Compound	Case	Method	Remark	Result
amorphous In-Ga-O with In:Ga = 2:1	In atom (bonded to 5 O; to 6 O without the defect; 2.39 Å from the defect) at an O vacancy (charge 0; the missing O was bonded to 2 In and 1 Ga; nearest metals In at 1.7 Å, Ga at 1.9 Å, In at 2.4 Å, In at 3.4 Å and In at 3.4 Å)	LAK on r2SCAN geometries	such values missed their lab check, which had only other elements; a learned potential made the glass; it may ionize in a larger cell; the sign means little, as η is near 1	¹¹⁵In NQCC (C_Q) -260 MHz
amorphous In-Ga-O with In:Ga = 1:2	In atom (bonded to 5 O at 2.07 to 2.15 Å), melt-quench model no. 5, without defects	r2SCAN meta-GGA	such values missed their lab check, which had only other elements; a learned potential made the glass	¹¹⁵In NQCC (C_Q) 275 MHz; quadrupolar asymmetry 0.37
amorphous In-Ga-O with In:Ga = 3:1	In atom (bonded to 6 O; 3.31 Å from the defect) at an O vacancy holding two H (charge +2; as one H on metal and a hydroxyl; the missing O was bonded to 2 In and 2 Ga; nearest metals Ga at 1.8 Å, In at 2.4 Å, Ga at 2.4 Å, In at 2.4 Å and Ga at 3.4 Å)	r2SCAN meta-GGA	such values missed their lab check, which had only other elements; a learned potential made the glass	¹¹⁵In NQCC (C_Q) 134 MHz; quadrupolar asymmetry 0.55
amorphous In-Zn-O with In:Zn = 1:3	In atom (neighbours O at 2.14, 2.16, 2.19, 2.26, 2.32 and 2.37 Å; nearest metal Zn at 3.03 Å; 2.49 Å from the defect) at interstitial H (charge +1; as a hydroxyl; nearest metals Zn at 2.3 Å, In at 2.5 Å, In at 2.5 Å, In at 2.7 Å and In at 2.8 Å)	r2SCAN meta-GGA	such values missed their lab check, which had only other elements; a learned potential made the glass	¹¹⁵In NQCC (C_Q) 33 MHz; quadrupolar asymmetry 0.33
a-InGaZnO (In:Ga:Zn = 3:1:1)	In atom (bonded to 5 O; 3.46 Å from the defect) at interstitial H (charge -1; as H on metal; nearest metals In at 1.8 Å, In at 1.9 Å, In at 3.1 Å, In at 3.3 Å and Ga at 3.4 Å)	r2SCAN meta-GGA	such values missed their lab check, which had only other elements; a learned potential made the glass; usually not the lowest form at this charge	¹¹⁵In NQCC (C_Q) 113 MHz; quadrupolar asymmetry 0.42
amorphous In-Zn oxide (In:Zn = 2:1)	In atom (bonded to 6 O; 3.06 Å from the defect) at interstitial H (charge +1; as a hydroxyl; nearest metals Zn at 2.5 Å, In at 2.6 Å, In at 2.7 Å, In at 3.1 Å and Zn at 3.1 Å)	r2SCAN meta-GGA	such values missed their lab check, which had only other elements; a learned potential made the glass; includes a lasting rearrangement of the glass	¹¹⁵In NQCC (C_Q) -246 MHz; quadrupolar asymmetry 0.63
amorphous In-Zn-O with In:Zn = 5:1	In atom (with a share of the trapped electrons; neighbours O at 2.20, 2.24, 2.25 and 2.26 Å; nearest metal In at 2.98 Å; 2.81 Å from the defect) at interstitial H (charge -1; as a hydroxyl; nearest metals Zn at 2.5 Å, Zn at 2.7 Å, In at 2.8 Å, In at 2.8 Å and In at 2.9 Å)	LAK on r2SCAN geometries	such values missed their lab check, which had only other elements; a learned potential made the glass; it may ionize in a larger cell; metals trap two of the electrons, and in HSE06 such forms are almost never as stable as charge +1	¹¹⁵In NQCC (C_Q) 116 MHz; quadrupolar asymmetry 0.78
amorphous In-Zn-O with In:Zn = 1:5	In atom (bonded to 6 O at 2.09 to 2.31 Å), melt-quench model no. 5, without defects	r2SCAN meta-GGA	such values missed their lab check, which had only other elements; a learned potential made the glass	¹¹⁵In NQCC (C_Q) 192 MHz; quadrupolar asymmetry 0.78
amorphous In-Zn oxide (In:Zn = 1:2)	In atom (bonded to 6 O; 3.98 Å from the defect) at an O vacancy (charge +2; the missing O was bonded to 2 In and 1 Zn; nearest metals In at 2.1 Å, Zn at 2.2 Å, In at 2.3 Å, Zn at 2.6 Å and Zn at 3.2 Å)	r2SCAN meta-GGA	such values missed their lab check, which had only other elements; a learned potential made the glass	¹¹⁵In NQCC (C_Q) -155 MHz; quadrupolar asymmetry 0.47
amorphous In-Ga oxide (In:Ga = 1:1)	In atom (bonded to 4 O; to 5 O without the defect; 2.69 Å from the defect) at an O vacancy holding two H (charge +2; as one H on metal and a hydroxyl; the missing O was bonded to 3 In and 1 Ga; nearest metals In at 2.0 Å, In at 2.2 Å, Ga at 2.4 Å, In at 2.8 Å and In at 3.8 Å)	r2SCAN meta-GGA	such values missed their lab check, which had only other elements; a learned potential made the glass	¹¹⁵In NQCC (C_Q) 313 MHz; quadrupolar asymmetry 0.89
amorphous In-Ga-Zn oxide (In:Ga:Zn = 2:1:3)	In atom (bonded to 5 O; 2.32 Å from the defect) at interstitial H (charge -1; as a hydroxyl; nearest metals In at 2.3 Å, In at 2.5 Å, Zn at 2.5 Å, Zn at 2.6 Å and Zn at 2.7 Å)	HSE06 on r2SCAN geometries	such values missed their lab check, which had only other elements; a learned potential made the glass; metals trap two of the electrons, and in HSE06 such forms are almost never as stable as charge +1	¹¹⁵In NQCC (C_Q) 134 MHz
a-InGaZnO (In:Ga:Zn = 3:2:1)	In atom (bonded to 5 O; 3.13 Å from the defect) at interstitial H (charge +1; as a hydroxyl; nearest metals In at 2.5 Å, In at 2.5 Å, In at 2.6 Å, In at 3.1 Å and Ga at 3.3 Å)	r2SCAN meta-GGA	such values missed their lab check, which had only other elements; a learned potential made the glass	¹¹⁵In NQCC (C_Q) -129 MHz; quadrupolar asymmetry 0.89
a-InGaZnO (In:Ga:Zn = 5:1:3)	In atom (bonded to 5 O; 2.36 Å from the defect) at an O vacancy (charge +2; the missing O was bonded to 2 In and 2 Zn; nearest metals Zn at 1.8 Å, Zn at 2.0 Å, In at 2.4 Å, In at 2.4 Å and Ga at 3.1 Å)	HSE06 on r2SCAN geometries	such values missed their lab check, which had only other elements; a learned potential made the glass; includes a lasting rearrangement of the glass	¹¹⁵In NQCC (C_Q) 274 MHz
amorphous In-Ga-Zn oxide (In:Ga:Zn = 5:1:6)	In atom (bonded to 4 O; to 5 O without the defect; 3.27 Å from the defect) at an O vacancy holding one H (charge +1; as H on metal; the missing O was bonded to 3 In; nearest metals In at 2.1 Å, In at 2.3 Å, In at 2.5 Å, Zn at 3.4 Å and In at 3.5 Å)	HSE06 on r2SCAN geometries	such values missed their lab check, which had only other elements; a learned potential made the glass	¹¹⁵In NQCC (C_Q) -406 MHz
amorphous In-Ga-Zn oxide (In:Ga:Zn = 2:1:2)	In atom (bonded to 6 O; 3.92 Å from the defect) at an O vacancy (charge 0; the missing O was bonded to 2 In and 2 Ga; nearest metals In at 1.9 Å, Ga at 2.1 Å, Ga at 2.2 Å, In at 2.4 Å and Zn at 2.9 Å)	r2SCAN meta-GGA	such values missed their lab check, which had only other elements; a learned potential made the glass; it may ionize in a larger cell	¹¹⁵In NQCC (C_Q) 110 MHz; quadrupolar asymmetry 0.57
a-InGaZnO4 (low density, 5.24 g/cc)	In atom (bonded to 6 O; 3.79 Å from the defect) at interstitial H (charge +1; as a hydroxyl; nearest metals Zn at 2.5 Å, In at 2.7 Å, Zn at 3.0 Å, Zn at 3.1 Å and Ga at 3.4 Å)	HSE06 on r2SCAN geometries	such values missed their lab check, which had only other elements; a learned potential made the glass; includes a lasting rearrangement of the glass	¹¹⁵In NQCC (C_Q) -114 MHz